Calculated properties

Sn6TaOF15 (Cc, #9) | r²SCAN | quadrupole coupling size (O): 1.67 MHz | highest NQR line (O): 0.476 MHz